Compound; System; Method; Result
gaseous CrOBr3; name: tribromooxochromium; ωB97M-V//ωB97X-D3(BJ); "Cr 3d component of the MO hosting the attached electron after geometry relaxation of the anion 55 %; Br 4p component of the MO hosting the attached electron after geometry relaxation of the anion 35 %; O 2p component of the MO hosting the attached electron after geometry relaxation of the anion 7 %; root-mean-square (RMS) radius of the orbital occupied by the extra electron in the geometry-optimized anion 1.7 Å"
gaseous CrCl3; name: chromium trichloride; ωB97M-V//ωB97X-D3(BJ); "Cr 3d component of the MO hosting the attached electron after geometry relaxation of the anion 59 %; Cl 3p component of the MO hosting the attached electron after geometry relaxation of the anion 37 %; root-mean-square (RMS) radius of the orbital occupied by the extra electron in the geometry-optimized anion 1.6 Å"